dangling bond on an N atom bonded to three Ga, near Si3N4/polar-Al0.25Ga0.75N interfaces, 0.9 Å into the Al0.25Ga0.75N from interface 2, the N face, (000-1), of Al0.25Ga0.75N against Si3N4, total charge 0, reaction: N-H + H′2 → N-H′ + HH′ / RPBE (remark: one path at one site in one model; an end point may not be fully relaxed; the path dips below its end; not checked against measurements) / final-state energy relative to the isolated neutral passivated site and gas-phase H2 1.22 eV
Ru(0001) (clean surface), reaction Hf(NO3)4 → HfN4O12* (with its ring open) at a full inhibitor layer of aniline (bound by aniline → C6H6N* + ½ H2; 1.9 per nm²), less one molecule per cell,, at a gas pressure of 10 Pa, in a 1.57 nm² simulation cell / transition-state theory on r2SCAN+rVV10 (remark: not checked against measurements; from a constrained structure, not a true saddle; other bonds change too; with estimated vibrations) / log10(net TOF / s⁻¹) at 150 °C, without competing reactions 4.1 / log10(net TOF / s⁻¹) at 250 °C, without competing reactions 4.0 / log10(net TOF / s⁻¹) at 350 °C, without competing reactions 4.0
Hf(N(CH3)2)2(NH2) adsorbed on Hf/N-terminated HfN(100) / r2SCAN+rVV10//rev-vdW-DF2 (remark: the same calculation in rev-vdW-DF2 missed its lab check; the program warned about an electronic state) / ΔE_form (ref. Hf(s), CH4(g), NH3(g), H2(g)) -0.30 eV
wz-CoO(0001) with 5.7 bridging OH nm⁻², as a model of the native oxide on cobalt, reaction Ru(EtCp)2 → C14H17Ru* + H* (by C-H scission; Ru(EtCp)2 = bis(ethylcyclopentadienyl)ruthenium) at a full inhibitor layer of acetic acid (bound by AcOH + OH* → C2H3O2* + H2O; 5.7 per nm²), at a gas pressure of 10 Pa, in a 1.40 nm² simulation cell / transition-state theory on optB88-vdW//r2SCAN+rVV10 (remark: not checked against measurements; a higher saddle may lie on the way; this method nearly closes the oxide's gap; with estimated vibrations) / Arrhenius activation energy E_a with the adsorbed state as initial state, T = 250 °C 2.51 eV / log10 of the surface reaction rate constant relative to the adsorbed state, k in s⁻¹, T = 250 °C -11.0 / base-10 logarithm of the reverse rate coefficient in s⁻¹ at 250 °C 11.7 / log10 of the site-normalized forward reaction rate in s⁻¹ at 250 °C, treating the reaction as irreversible -18.3
cubic ordered In0.75Al0.25As (space group P-43m), Ni_{In} center, atomically ordered alloy / HSE06 (remark: spin-orbit coupling matters here, and is left out; less sure for a partly filled d or f shell; this method missed its lab check) / trap level E_t − E_v (0/-1) 0.07 eV / trap depth E_c − E_t (0/-1) 0.97 eV
amorphous phase of InGaZnO4 (3 K/ps quench), O atom (bonded to 3 Ga; 3.21 Å from the defect) at an O vacancy holding one H (charge +1; as H on metal; the missing O was bonded to 2 In and 1 Zn; nearest metals Zn at 2.1 Å, In at 2.1 Å, In at 2.1 Å, Ga at 3.0 Å and Zn at 3.5 Å) / LAK on r2SCAN geometries (remark: such values missed their lab check; a learned potential made the glass) / ¹⁷O quadrupole coupling C_Q (eQV_zz/h) 5.80 MHz
IrF6 + TiCl4 → IrClF5 + TiCl3F (gas-phase ligand exchange) / ωB97M-V//ωB97X-D3(BJ) (remark: not checked against measurements; strong spin-orbit coupling is left out) / enthalpy change of the reaction at 298 K -57.1 kJ mol⁻¹ / ΔG of reaction at 100 °C and 1 bar -67.7 kJ mol⁻¹ / ΔG of reaction at 200 °C and 1 bar -70.7 kJ mol⁻¹ / ΔG of reaction at 300 °C and 1 bar -73.7 kJ mol⁻¹ / ΔG of reaction at 400 °C and 1 bar -76.7 kJ mol⁻¹
Si(100)-(2×1), with one H on each dimer atom, etch step (*Si)2(*SiH)SiCl + HF(g) → (*Si)2SiClF + *SiH2 (HF breaking the Si-Si dimer bond), 1.18 nm² cell / HSE06-D3(BJ)//r2SCAN+rVV10 (remark: not checked against measurements) / energy of adsorption before reaction (negative = favourable) -0.30 eV / reaction energy from separated reactants to product -1.12 eV
amorphous SiO2 structure of typical density obtained via bond-switching moves, reaction Si-O + H2O → Si-OH + H-O of one molecule with one Si-O bond, mean of representative bonds, n = 3 / rev-vdW-DF2 on r2SCAN+rVV10 geometries (remark: barely checked against measurements; the glass is a bond-switching model; probably about 0.2 eV too low, to judge by coupled cluster on molecules; at some sites the attacked bond doesn't fully break; at some sites a higher saddle may lie on the way) / transition state energy E_TS (referenced to the free gas and pristine glass) 1.49 eV / E_act with respect to the molecule's most favorable state next to the bond 1.84 eV
CH2OH adsorbed on the Pt(111) surface / optB88-vdW//rev-vdW-DF2 (remark: the same calculation in rev-vdW-DF2 missed its lab check) / ΔE_form with CH4, H2O and H2 gases as the energy reference 0.75 eV
gas-phase reaction HfI4 + Si(NH2)(OSiH3)3 → Hf(NH2)I3 + SiI(OSiH3)3, second reactant: a molecular model of an amino group on oxide; surface modeled: silicon oxynitride / ωB97M-V//ωB97X-D3(BJ) (remark: not checked against measurements; the pair has a much lower bound form, so the molecule may stay on the site instead) / enthalpy change of the reaction at 298 K 46.3 kJ mol⁻¹ / ΔG of reaction at 100 °C and 1 bar 30.9 kJ mol⁻¹ / ΔG of reaction at 200 °C and 1 bar 26.6 kJ mol⁻¹ / ΔG of reaction at 300 °C and 1 bar 22.2 kJ mol⁻¹ / ΔG of reaction at 400 °C and 1 bar 17.7 kJ mol⁻¹
V_O near the a-HfO2/a-InGaZnO4 interface, 0.1 Å into the amorphous InGaZnO4 from interface 2, total charge +1, reaction: H in the O vacancy → the vacancy + H on a nearby anion / r2SCAN (remark: one path at one site in one model; an end point may not be fully relaxed; not checked against measurements) / barrier for the forward reaction 1.28 eV
In-Ga-Zn oxide (amorphous, 10:1:1 metal atomic ratio), O atom (neighbours Zn at 1.88 Å (which has 3 O), In at 2.10 Å (5 O), In at 2.17 Å (6 O); 2.61 Å from the defect) at interstitial H (charge -1; as H on metal; nearest metals In at 1.8 Å, In at 2.0 Å, Ga at 3.2 Å, In at 3.3 Å and Zn at 3.5 Å) / r2SCAN (remark: not checked against measurements; a learned potential made the glass; usually not the lowest form at this charge; without the cell's charged background, about 0.2 eV higher per unit of positive charge; with the core hole its sign may differ) / initial-state O 1s binding energy relative to the average for oxygen in the defect-free film -0.56 eV / O 1s BE shift (initial state only, same atom, defective minus pristine) -0.83 eV
wz-AlN:Li,Si with 2.08% Li and 4.17% Si as percentages of all cation sites, unstressed, disorder represented by a single Al45Si2LiN48 quasirandom cell / PBEsol (remark: not checked against measurements) / cell parameter a 3.109 Å / c-axis lattice parameter 4.974 Å
gas-phase dissociative ionization e⁻ + AsMe2(iPr) → AsMe(iPr) + CH3⁺ + 2 e⁻ / ωB97M-V//ωB97X-D3(BJ) (remark: not checked against measurements) / thermodynamic threshold energy at 0 K 12.52 eV
NH2 adsorbed on the Mo(110) surface at an ethylbenzene precoverage of 1.7 nm⁻², 1.75 nm² cell, PhEt: ethylbenzene / r2SCAN+rVV10//rev-vdW-DF2 (remark: the same calculation in rev-vdW-DF2 missed its lab check on clean surfaces; the search may have missed a lower arrangement of the layer) / energy of formation from NH3(g) and H2(g) -1.18 eV
gas-phase reaction Cu(dmap) → Cu + dmap, dmap: 1-dimethylamino-2-propoxo / PBE0-D3(BJ) (remark: not checked against measurements) / DH_298 (bond dissociation enthalpy) 268.8 kJ mol⁻¹ / molar reaction entropy Δ_rS_m at 298 K and 1 bar 143 J/(mol K)
orthorhombic titanium monosilicide (TiSi) (space group Pnma), freestanding (100) thin film (t = 0.33 nm), 4 atomic layers thick, terminated on each side by Ti 0.86 Å above the next Si plane before relaxation, current in the [010] direction at 300 K / r2SCAN (remark: not checked against measurements; very sensitive to the Fermi level) / ballistic Landauer conductance per width 0.942 G₀/nm / ballistic conductance per unit area 0.224 ×10¹⁵ S/m² / per-area ballistic conductance ratio (G/A)/(G/A)_bulk 0.892 / conductivity normalised by its bulk value at the same constant τ 0.685
Si substituting for S in free-standing monolayer 1T-HfS2 / HSE06 (remark: such sites, shapes and spins missed their lab check) / Bader partial charge on the Si atom, cell charge -2 -1.16 e
α-Al2O3 (space group R-3c), interstitial H, charge 0, spin 1/2, about S6 symmetry, nucleus: O with 4 Al at 1.86 to 1.98 Å and 1 H at 2.03 Å, 2.03 Å from the atom with the most spin, mean of 6 alike / PBEsol on HSE06 geometries (remark: this charge is never the stable one) / Fermi contact hyperfine coupling a_iso of ¹⁷O -37.5 MHz / axial component of the ¹⁷O hyperfine tensor, (A∥ − A_iso)/2 -9.50 MHz / quadrupolar coupling constant χ of oxygen-17 2.06 MHz / N↑ − N↓ in the atom's Voronoi cell 0.055 electrons
an isolated pair of neutral B and K atoms, lowest electronic state found, relative to the separate atoms / scalar-relativistic Hartree-Fock (remark: not checked against measurements) / pair interaction energy at an interatomic distance of 1.3 Å 10.48 eV / pair interaction energy at an interatomic distance of 1.4 Å 7.858 eV / pair interaction energy at an interatomic distance of 1.5 Å 5.991 eV / pair interaction energy at an interatomic distance of 1.6 Å 4.557 eV / pair interaction energy at an interatomic distance of 1.8 Å 2.469 eV / pair interaction energy at an interatomic distance of 2 Å 1.133 eV
gaseous BF2(NH2), name: aminodifluoroborane / binary-encounter-Bethe (BEB) theory on Hartree-Fock orbitals with an ωB97M-V threshold (remark: not checked against measurements) / total electron-impact ionization cross section at the peak 5.56 Å² / electron impact energy at maximum σ_ion 105 eV
orthorhombic nickel monosilicide (NiSi) (space group Pnma), random distribution of Pt on the Ni sublattice, 6.2 defects per 100 lattice sites, i.e. 12% of the Ni sublattice / PBEsol / typical nearest-neighbour Pt–Pt separation 3.64 Å / typical nearest-neighbor distance from Pt to Ni 2.68 Å / typical nearest-neighbor distance from Pt to Si 2.36 Å / typical nearest-neighbour Ni–Ni separation 2.66 Å / typical nearest-neighbor distance from Ni to Si 2.27 Å / typical nearest-neighbour Si–Si separation 2.63 Å
HfO2, orthorhombic, space group Pbcn (No. 60), polar-phase (001) in-plane lattice, ε_∥ = -3%, this phase in its lowest-energy epitaxial orientation / PBEsol (remark: not checked against measurements) / energy relative to the polar o-phase (Pca2_1) film -5.6 meV per formula unit
gas-phase reaction Zn(NiPr2)2 → Zn(NiPr2) + NiPr2 / PBE0-D3(BJ) (remark: not checked against measurements) / DH_298 (bond dissociation enthalpy) 294.9 kJ mol⁻¹ / molar reaction entropy Δ_rS_m at 298 K and 1 bar 211 J/(mol K)
LiF(100), reaction Li* + pyridine(g) → Li(py)* (py = pyridine) at a top Li atom (originally bonded to 5 F), 1.18 nm² cell / HSE06-D3(BJ)//r2SCAN+rVV10 (remark: not checked against measurements) / ΔE_uptake of the ligand -0.63 eV
the second transition state in the aqueous cleavage of the Si-F bond of Si(SiH3)3-F (a cluster model of silicon after a halogen's etch) by HO2⁻ (keeping its O-O bond), 3 further explicit waters, etchant at 1 mol/L, associative path; at this point: Si-F breaks / B3LYP-D4/C-PCM / Si–F_LG distance (LG: leaving group) 2.192 Å / abs(ν_imag) 115 cm⁻¹
W(110) (clean surface), tetrakis(dimethylamido)hafnium adsorbed on a full inhibitor layer of butanethiol (bound by BuSH → C4H9* + S* + ½ H2; 2.7 per nm²), less one molecule per cell,, slab cell with a surface area of 1.48 nm² / optB88-vdW//r2SCAN+rVV10 (remark: not checked against measurements; the inhibitors move aside, over an unknown barrier) / molecular adsorption energy, E(surface + molecule) − E(surface) − E(molecule) -1.34 eV
zinc blende indium monoarsenide (space group F-43m), Ti_{In} center, 1×10²⁰ cm⁻³ of defects in the +1 charge state, neglecting phonon-carrier scattering / PBEsol (partly with r2SCAN force constants) + T-matrix and Boltzmann transport (remark: the same calculation in r2SCAN missed its lab check on dopants that give free carriers; the defect's scattering is probably a little low; the host's gap nearly or wholly closes in this functional) / κ_lat at 300 K with boundary scattering (L = 20 nm) 2.55 W/m·K / κ_lat at 300 K with boundary scattering (L = 100 nm) 4.76 W/m·K / κ_lat at 300 K with boundary scattering (L = 1000 nm) 8.34 W/m·K
SiMe2(NMe2)2 adsorbed on hydroxylated anatase TiO2(001), with 4.7 terminal OH per nm², coverage 0.78 per nm², reacted: SiC6H19N2 (with H from the surface, unbound) / rev-vdW-DF2//r2SCAN+rVV10 (remark: not checked against measurements; the real surface's reconstruction is left out; other products may be lower) / ΔE_ads, reactive, from the gas phase (exothermic < 0) -1.32 eV
gas-phase oxidative addition Ir(MeCp) + CH4 → IrH(MeCp)(CH3) / transition-state theory with Eckart tunneling on ωB97M-V//ωB97X-D3(BJ) (remark: this method missed its lab check on rates; a lower saddle may exist; one step's saddle wasn't found in DFT; needs a change of spin, so may be far slower; overstated, as the saddle lies below the reactants; may be far slower at low pressure; strong spin-orbit coupling is left out) / log10 k_HPL (singlet pathway, T = 100 °C, k in cm³/molecule/s) -9.3 / log10 k_HPL (singlet pathway, T = 200 °C, k in cm³/molecule/s) -9.3 / log10 k_HPL (singlet pathway, T = 300 °C, k in cm³/molecule/s) -9.6 / log10 k_HPL (singlet pathway, T = 400 °C, k in cm³/molecule/s) -10.0
single Ag atom on free-standing ML h-BN with an N-rich 5-7 tilt grain boundary (N-N bonds, misorientation 21.8°) / HSE06+rVV10 on r2SCAN+rVV10 geometries (remark: the same calculation in r2SCAN+rVV10 missed its lab check) / E_sheet + E_free atom − E_sheet+atom at the most stable site 0.21 eV / E_TS (through-sheet penetration, free atom = 0) 5.25 eV / energy of the most strongly bound site measured from the adatom state on the pristine sheet -0.03 eV / ΔE_TS for passing through the sheet (ref. adatom on pristine sheet) 5.42 eV